Computed values

We ran r2SCAN on H_i at the (101) twin in C54 TiSi2 (most stable site, one solute atom per 0.80 nm², with a the shortest axis and c the longest) and found that its minimum H-Si distance from the solute is 1.79 Å, its minimum H-Ti distance from the solute is 1.84 Å, its Bader charge of the H solute is -0.67 e and its Voronoi volume VV of solute H is 8.1 Å^3.